Simulation summary

Va_Al-Si_Al in α-Al2O3 [#167] (charge +1, spin 3/2, about C3 symmetry, nucleus: Al with 6 O at 1.84 to 1.99 Å, 1.87 Å from the atom with the most spin, mean of 3 alike) was studied in PBEsol on HSE06 geometries (remark: the ground state is unsure; the isotropic part lacks core polarization), where its isotropic ²⁷Al hyperfine coupling a equals -5.77 MHz and its axial ²⁷Al hyperfine coupling b (A∥ = a + 2b) equals 0.31 MHz.

Within DD-PBE0 on HSE06 geometries, N_Al in AlN (charge -2, spin 1, about Cs symmetry, nucleus: Al with 4 N at 1.81 to 1.96 Å, 2.41 Å from the atom with the most spin) (remark: the isotropic part lacks core polarization) is found to have an isotropic ²⁷Al hyperfine coupling a of -4.06 MHz and an axial ²⁷Al hyperfine coupling b (A∥ = a + 2b) of 1.66 MHz.